First-principles data

## Si(111):CH3 (one CH3 bound to each first-layer Si), etch step (*Si)3Si(CH3) + HF(g) → (*Si)3SiF + CH4(g) (HF replacing CH3), periodic slab with a lateral area of 1.15 nm²
transition-state theory on HSE06-D3(BJ)//r2SCAN+rVV10 with a CCSD(T) cluster correction results
remark: r2SCAN+rVV10 missed its lab check on barriers
log10 of the rate of crossing the barrier in s⁻¹ (from the gas at 1 Torr, per free site, 25 °C): -33.8
log10 of the rate of crossing the barrier in s⁻¹ (from the gas at 1 Torr, per free site, 250 °C): -18.0
log10 of the rate of crossing the barrier in s⁻¹ (from the gas at 1 Torr, per free site, 600 °C): -9.5

## α-cristobalite SiO2(101) with 4.9 × 10¹⁴ F atoms per cm², ligand transfer F* + SiCl3(CH3) → Cl* + SiFCl2(CH3), which hands Cl to a top Si atom (originally bonded to 3 O and 1 F), lateral cell area of 1.63 nm²
transition-state theory on r2SCAN+rVV10 results
remark: this method missed its lab check on barriers
log10 of the rate of crossing the barrier in s⁻¹ (from the gas at 1 Torr, per free site, 150 °C): -20.3
log10 of the rate of crossing the barrier in s⁻¹ (from the gas at 1 Torr, per free site, 250 °C): -16.3
log10 of the rate of crossing the barrier in s⁻¹ (from the gas at 1 Torr, per free site, 350 °C): -13.6
log10 of the rate constant of crossing the barrier in s⁻¹ (from the adsorbed state, 150 °C): -12.9
log10 of the rate constant of crossing the barrier in s⁻¹ (from the adsorbed state, 250 °C): -8.2
log10 of the rate constant of crossing the barrier in s⁻¹ (from the adsorbed state, 350 °C): -5.1

## Ge(110) surface with H termination, reaction SiH4(g) + H* → SiH3* + H2(g) (exchange with a surface group; the molecule's Si atom gives one of its own H atoms to the leaving group, and takes the surface's) at a surface Ge atom, 1.36 nm² slab cell
transition-state theory on HSE06-D3(BJ)//r2SCAN+rVV10 results
remark: not checked against measurements; a lower path may exist
log10 of the rate of crossing the barrier in s⁻¹ (from the gas at 1 Torr, per free site, 300 °C): -13.4
log10 of the rate of crossing the barrier in s⁻¹ (from the gas at 1 Torr, per free site, 400 °C): -10.6
log10 of the rate of crossing the barrier in s⁻¹ (from the gas at 1 Torr, per free site, 500 °C): -8.4
log10 of the rate constant of crossing the barrier in s⁻¹ (from the adsorbed state, 300 °C): -6.7

## H-covered 4H-SiC(0001) with bilayer steps, reaction SiHCl(g) + H* → SiH2Cl* (insertion in a surface bond) at a surface C atom at a step's edge, 2.62 nm² cell
transition-state theory on ωB97M-V//r2SCAN+rVV10 results
remark: not checked against measurements
log10 of the rate of crossing the barrier in s⁻¹ (from the gas at 1 Torr, per free site, 1100 °C): -2.7
log10 of the rate of crossing the barrier in s⁻¹ (from the gas at 1 Torr, per free site, 1350 °C): -1.8
log10 of the rate of crossing the barrier in s⁻¹ (from the gas at 1 Torr, per free site, 1600 °C): -1.2
log10 of the rate constant of crossing the barrier in s⁻¹ (from the adsorbed state, 1100 °C): 6.2
log10 of the rate constant of crossing the barrier in s⁻¹ (from the adsorbed state, 1350 °C): 7.2
log10 of the rate constant of crossing the barrier in s⁻¹ (from the adsorbed state, 1600 °C): 8.0

## clean Si0.5Ge0.5(001)-(2×1), reaction AsH3(g) → AsH2* + H* (dissociative adsorption) at the two atoms of one dimer (bare Si and bare Si), 2.46 nm² slab cell
transition-state theory on HSE06-D3(BJ)//r2SCAN+rVV10 results
remark: r2SCAN+rVV10 missed its lab check on barriers; one random arrangement of the alloy
log10 of the rate of crossing the barrier in s⁻¹ (from the gas at 1 Torr, per free site, 800 °C): 4.5
log10 of the rate of crossing the barrier in s⁻¹ (from the gas at 1 Torr, per free site, 1000 °C): 4.2
log10 of the rate constant of crossing the barrier in s⁻¹ (from the adsorbed state, 400 °C): 7.1
log10 of the rate constant of crossing the barrier in s⁻¹ (from the adsorbed state, 600 °C): 8.4
log10 of the rate constant of crossing the barrier in s⁻¹ (from the adsorbed state, 800 °C): 9.2
log10 of the rate constant of crossing the barrier in s⁻¹ (from the adsorbed state, 1000 °C): 9.7

## β-Si3N4(0001) with mixed NH2 (6.0 per nm²) and NH (6.0 per nm²) termination, reaction N-SiH(NMe2)2* + N2H4 → N-SiH(NMe2)(NHNH2)* + HNMe2 (co-reactant's ligand exchange; following N-H* + SiH(NMe2)3 → N-SiH(NMe2)2* + HNMe2; the grafted Si is bonded to one NH of the surface), 1.50 nm² slab cell
transition-state theory on HSE06-D3(BJ)//r2SCAN+rVV10 results
remark: r2SCAN+rVV10 missed its lab check on barriers; a higher saddle may lie on the way
log10 of the rate of crossing the barrier in s⁻¹ (from the gas at 1 Torr, per free site, 100 °C): -13.8
log10 of the rate of crossing the barrier in s⁻¹ (from the gas at 1 Torr, per free site, 200 °C): -10.6
log10 of the rate of crossing the barrier in s⁻¹ (from the gas at 1 Torr, per free site, 300 °C): -8.6
log10 of the rate of crossing the barrier in s⁻¹ (from the gas at 1 Torr, per free site, 400 °C): -7.1
log10 of the rate constant of crossing the barrier in s⁻¹ (from the adsorbed state, 100 °C): -8.6
log10 of the rate constant of crossing the barrier in s⁻¹ (from the adsorbed state, 200 °C): -4.3